| Compound | Space group | System | expt. | Theory | Remark | Result |
|---|---|---|---|---|---|---|
| LaNi2SiGe | Fmm2 | - | - | revPBE | - | theoretical band gap 0.00 eV |
| Tl₂ZnGeSe₄ | I4̄2m, No. 121 | neutral Zn vacancy, periodic cell with 32 atoms | - | DFT-PBEsol | - | average outward displacement of the defect's nearest neighbors 0.227 angstrom; maximum atomic displacement in the host lattice 0.431 angstrom |
| Sc₂TaNbO₈ (scandium tantalum niobium oxide) | Immm, No. 71 | (001)-oriented surface, 10.3-Å-thick slab | - | revPBE | - | electron affinity χ 4.64 eV |
| (111)-oriented L12 MnPt₃ surface | - | 4.5-Å-thick slab | - | DFT-PBE | doubtful | magnetization M 1.20 μB/atom |
| Hf4ZrCN4 | Cm | neutral N vacancy (site 1 of 4), 30-atom cell | - | DFT-PBEsol | - | average outward displacement of the defect's nearest neighbors 0.061 angstrom; maximum atomic displacement in the host lattice 0.080 angstrom |
| La₂CuSi (lanthanum copper silicide) | P4/mmm, No. 123 | (110)-oriented surface, 5.1-Å-thick slab | - | DFT-PBE | - | mean nearest-neighbor separation 2.923 angstrom; film thickness (nucleus to nucleus) 2.697 angstrom; separation of the closest pair of atoms 2.867 angstrom |
| (100)-oriented silica surface | Pna2₁, No. 33 | 10.2-Å-thick slab | bulk SiO2 (phase not stated): band gap 9.0 eV (300 K) | PBE+D4 | - | theoretical band gap 2.67 eV |
| Mg2InGa3O8 | R-3m | - | - | DFT-PBEsol | - | cell volume per atom 11.0 Å^3/atom |
| defect chalcopyrite CdGa2Se4 | I-4 | neutral Cd vacancy, under +3% of biaxial strain in the (001) plane, 35-atom cell, from the pure elements | - | PET-OMat-S+D3(BJ) (machine-learned potential) | - | defect formation enthalpy ΔHf 2.88 eV |
| YBiTe₃ (yttrium bismuth telluride) | R3m, No. 160 | two-dimensional crystal, 2 layers thick | - | HSE06@PBE | - | theoretical minimum direct energy gap 0.863 eV |
| Mg₃ZnS₄ (magnesium zinc sulfide) | R3̄m, No. 166 | (112̄0)-oriented surface, 7.3-Å-thick slab | - | DFT-PBEsol | - | E_vac − E_VBM 5.29 eV |
| YSc₂N₃ (yttrium scandium nitride) | Immm, No. 71 | - | - | SevenNet-0 (machine-learned potential) | - | cell volume per atom 12.6 Å^3/atom |